DFT results

Within PBEsol on HSE06 geometries, the F<sub>O</sub>-H<sub>i</sub> associate in theta-aluminum(III) oxide (charge +1, spin 1/2, on the O site with 3 Al at a mean 1.83 Å, about C1 symmetry, nucleus: H with 1 O at 1.44 Å, part of the defect and with the most spin) (remark: this charge is never the stable one) is found to have a ¹H isotropic hyperfine coupling constant of 709 MHz, a T(¹H) (A∥ = A<sub>iso</sub> + 2T) of 11.0 MHz and a Voronoi spin population of the atom of 0.470 electrons. The complex formed by a vanadium dopant on a Si site and the H interstitial in 4H-carborundum (4H polytype, charge -2, spin 1, on the quasi-cubic site of Si, about Cs symmetry, nucleus: H with 1 V at 1.70 Å and 3 Si at 1.86 to 1.87 Å, part of the defect, 1.7 Å from the atom with the most spin) was studied in DD-PBE0 on HSE06 geometries, where its ¹H isotropic hyperfine coupling constant equals -18.4 MHz, its T(¹H) (A∥ = A<sub>iso</sub> + 2T) equals 13.6 MHz and its Voronoi spin population of the atom equals 0.060 electrons. The La<sub>Zr</sub>-H<sub>i</sub> associate in ordered Hf<sub>0.5</sub>Zr<sub>0.5</sub>O<sub>2</sub> (Pc, no. 7) (polar orthorhombic phase, Hf and Zr in alternate (001) planes, charge -1, spin 1/2, about C1 symmetry, nucleus: H with 1 O at 0.97 Å, 1 Hf at 2.36 Å, 1 Zr at 2.43 Å and 1 La at 2.94 Å, part of the defect, 2.43 Å from the atom with the most spin) was studied in HSE (remark: this charge is never the stable one), where its ¹H isotropic hyperfine coupling constant equals 4.85 MHz, its T(¹H) (A∥ = A<sub>iso</sub> + 2T) equals 2.47 MHz, its Voronoi spin population of the atom equals 0.006 electrons and its s contribution to the site's PAW-sphere spin magnetisation equals 0.001 electrons.